DFT results

PET-OMAD-S (machine-learned potential) run on NbSeTa (space group P4/nmm, no. 129) (remark: doubtful: it includes the strain energy of another functional's geometry) finished: energy of mixing from Ta2Se and Nb2Se in the P4/nmm structure = -25.29 meV/atom
optB88-vdW run on Ta5Nb3Se4 (space group I4mm) (remark: doubtful: it includes the strain energy of another functional's geometry) finished: energy of mixing from Ta2Se and Nb2Se in the P4/nmm structure = -28.41 meV/atom